DFT results

With r2SCAN+rVV10, we obtain for a C atom (in a molecule with no bond to the surface; bonded to 3 H and C; one of 2 alike) of intact adsorbed SiMe3(NEt2) on α-cristobalite SiO2(101) surface with 4.9 single silanol groups per nm² (areal coverage of 0.61 per square nanometer) a bond length C-H of 1.09 Å, a bond length C-C of 1.52 Å and a height above the adsorbate-free surface's top heavy atom of 2.6 Å.
Calculations on a C atom (bonded to 3 H and C; one of 2 alike) of intact adsorbed SiH3(NEt2) on amorphous Al2O3 surface with OH at an areal density of 7.2 nm⁻² (areal coverage of 0.90 per square nanometer) with r2SCAN+rVV10 (remark: one small patch, and a learned potential made the glass; the surface is metastable, as it has a lower form) yield a bond length C-H of 1.09 Å, a bond length C-C of 1.52 Å and a height above the adsorbate-free surface's top heavy atom of 1.3 Å.
With r2SCAN+rVV10, we obtain for a C atom (bonded to 2 H and 2 C; 2.5 Å above the adsorbate-free surface's top heavy atom) of intact adsorbed Ru(EtCp)2 on 0.25 ML O(fcc)/Ir(111)-(2×2) (areal coverage of 0.98 per square nanometer) (remark: partly dissociated, with a bond stretched by over 18%) a bond length C-H of 1.09 Å, a shortest bond length C-C of 1.49 Å and a longest bond length C-C of 1.53 Å.
Calculations on a C atom (bonded to 3 H and C; one of 3 alike) of gaseous isobutane (isolated molecule) with r2SCAN+rVV10 yield a bond length C-H of 1.09 Å and a bond length C-C of 1.53 Å.
Calculations on a C atom (in C12H11Mo; bonded to H and 2 C, and to Mo of the surface) of reacted Mo(C6H6)2 (split into C12H11Mo (on Mo) and H (on Mo)) on uncovered (110) face of molybdenum (areal coverage of 0.89 per square nanometer) with r2SCAN+rVV10 (remark: other products may be lower) yield a bond length C-H of 1.09 Å, a shortest bond length C-C of 1.44 Å, a longest bond length C-C of 1.45 Å, a bond length C-Mo (to the surface) of 2.40 Å and a height above the adsorbate-free surface's top heavy atom of 2.5 Å.
With r2SCAN+rVV10, we obtain for a C atom (in C4H12N, which has no bond to the surface; bonded to 2 H and 2 C; one of 2 alike) of reacted BuNH2 (turned into C4H12N (with H from the slab, with no bond to the surface)) on TiN(111) with a mixed O/OH termination (O:OH = 2:1) filling all sites of the next N layer (areal coverage of 1.08 per square nanometer) (remark: an idealized termination; other products may be lower) a bond length C-H of 1.10 Å, a shortest bond length C-C of 1.52 Å, a longest bond length C-C of 1.53 Å and a height above the adsorbate-free surface's top heavy atom of 3.0 Å.
With r2SCAN+rVV10, we obtain for a C atom (bonded to 2 H, O and C) of intact adsorbed EtOH on uncovered (111) face of copper (areal coverage of 1.14 per square nanometer) a bond length C-H of 1.09 Å, a bond length C-O of 1.45 Å, a bond length C-C of 1.51 Å and a height above the adsorbate-free surface's top heavy atom of 3.1 Å.
With r2SCAN+rVV10, we obtain for a C atom (bonded to H and 2 C, and to Si of the surface) of intact adsorbed acetylacetone (enol) on bare (0001)-oriented β-Si3N4 surface (areal coverage of 0.67 per square nanometer) (remark: the surface is metastable, as it has a lower form; at best metastable, as a reacted form is lower) a bond length C-H of 1.09 Å, a shortest bond length C-C of 1.45 Å, a longest bond length C-C of 1.56 Å, a bond length C-Si (to the surface) of 2.00 Å and a height above the adsorbate-free surface's top heavy atom of 1.3 Å.
With r2SCAN+rVV10, we obtain for a C atom (in C10H9Ru; bonded to H, 2 C and Ru; one of 7 alike) of the adsorbed product of the step RuCp2 → C10H9Ru* + H* (RuCp2 dissociates at a C-H bond of a ring) on uncovered (0001) face of ruthenium (areal coverage of 0.99 per square nanometer) (remark: the product may have lower forms) a bond length C-H of 1.08 Å, a bond length C-C of 1.43 Å, a bond length C-Ru of 2.18 Å and a height above the adsorbate-free surface's top heavy atom of 5.4 Å.
Calculations on a C atom (bonded to 3 H and O; one of 4 alike) of gaseous tetramethoxohafnium (Hf(OMe)4) (single molecule in vacuum) with r2SCAN+rVV10 yield a bond length C-H of 1.09 Å and a bond length C-O of 1.39 Å.
Calculations on a C atom (in C6H6N; bonded to H and 2 C; one of 2 alike) of the adsorbed product of the step aniline → NHPh* + H* (aniline dissociates at a bond to H) on uncovered (0001) face of cobalt (areal coverage of 1.19 per square nanometer) with r2SCAN+rVV10 (remark: the product may have lower forms) yield a bond length C-H of 1.09 Å, a bond length C-C of 1.43 Å and a height above the adsorbate-free surface's top heavy atom of 2.1 Å.
Calculations on a C atom (in C5H6HfO; bonded to H, 2 C and Hf; one of 5 alike) of the adsorbed product of the step (O)2Hf(C5H5)(NMe2)* + H2O → (O)2Hf(C5H5)(OH)* + HNMe2 (earlier: HfCp(NMe2)3 binds at O-H and loses NMe2 as HNMe2, then the grafted group loses NMe2 as HNMe2 to another O-H) on OH-terminated m-HfO2(-111) (terminal OH: 2.3 nm⁻², bridging OH: 2.3 nm⁻²) (areal coverage of 0.76 per square nanometer) with r2SCAN+rVV10 (remark: the product may have lower forms) yield a bond length C-H of 1.08 Å, a shortest bond length C-C of 1.41 Å, a longest bond length C-C of 1.42 Å, a bond length C-Hf of 2.54 Å and a height above the adsorbate-free surface's top heavy atom of 2.5 Å.
Calculations on a C atom (bonded to 3 H and O) of intact adsorbed MeOH on clean Si-Co-Si trilayer-terminated CoSi2(111) (areal coverage of 0.91 per square nanometer) with r2SCAN+rVV10 yield a bond length C-H of 1.09 Å, a bond length C-O of 1.46 Å and a height above the adsorbate-free surface's top heavy atom of 2.7 Å.
Calculations on a C atom (bonded to H, 2 C and Co; one of 5 alike) of gaseous dicarbonyl(cyclopentadienyl)cobalt (CoCp(CO)2) (single molecule in vacuum) with r2SCAN+rVV10 yield a bond length C-H of 1.08 Å, a shortest bond length C-C of 1.40 Å, a longest bond length C-C of 1.44 Å and a bond length C-Co of 2.09 Å.
With r2SCAN+rVV10, we obtain for a C atom (in C5HF6O2; bonded to H and 2 C) of reacted hexafluoroacetylacetone (enol) (split into C5HF6O2 (on Ti) and H (on O)) on bare anatase TiO2(101) (coverage 0.86 per nm²) (remark: other products may be lower) a bond length C-H of 1.08 Å, a shortest bond length C-C of 1.39 Å, a longest bond length C-C of 1.40 Å and a height above the adsorbate-free surface's top heavy atom of 2.9 Å.
Calculations on a C atom (bonded to 3 H and S) of intact adsorbed MeSH on bare (100)-oriented silicon surface with asymmetric dimers in a primitive (2×2) pattern (areal coverage of 0.85 per square nanometer) with r2SCAN+rVV10 (remark: at best metastable, as a reacted form is lower) yield a bond length C-H of 1.09 Å, a bond length C-S of 1.81 Å and a height above the adsorbate-free surface's top heavy atom of 1.7 Å.